DFT results

compound, symmetry, method, result
Ba2NbF8, Cm, r2SCAN, Ba-site Vzz -11.0 ×10²¹ V/m²; barium electric field gradient (EFG) asymmetry parameter 0.48; Ba quadrupolar coupling magnitude 62.7 MHz; highest NQR transition frequency for Ba 32.5 MHz; Nb-site Vzz 16.9 ×10²¹ V/m²; niobium electric field gradient (EFG) asymmetry parameter 0.82
RhPd2Ga8, C2/m, r2SCAN, Rh-site Vzz 0.92 ×10²¹ V/m²; rhodium electric field gradient (EFG) asymmetry parameter 0.16; Pd-site Vzz -1.19 ×10²¹ V/m²; palladium electric field gradient (EFG) asymmetry parameter 0.42; Pd quadrupolar coupling magnitude 19.0 MHz; highest NQR transition frequency for Pd 5.52 MHz